DFT results

With r2SCAN+rVV10, we obtain for a polar o-phase (Pca21) HfO₂ (001) film with 6 layers of metal ions and vacuum on both sides (polar axis c, 1×2 cell, with 2 × (OH⁻ added on the positive face and H⁺ added on the negative face), doped with 1 Al for Hf and 1 F for O per 52 Å² cell, dopants in the middle layers) (remark: not checked against measurements) a solution energy (taking up corundum and HF and giving off monoclinic HfO2 and H2O) of 0.005 eV per Al. With r2SCAN on r2SCAN+rVV10 geometries, we obtain for a polar o-phase (Pca21) ZrO₂ (001) film with 6 layers of metal ions and vacuum on both sides (c-axis polarization, 1×2 cell (53 Å²) containing 1 O vacancy and 2 Al in place of Zr, the dopants in the outermost cation plane on the P+ side, with 2 OH⁻ adsorbed on P+ and 2 H⁺ on P−) (remark: not checked against measurements; includes a lasting rearrangement of the host) an energy to dissolve Al from α-alumina, with the displaced host cations forming monoclinic ZrO₂ of 0.280 eV per Al.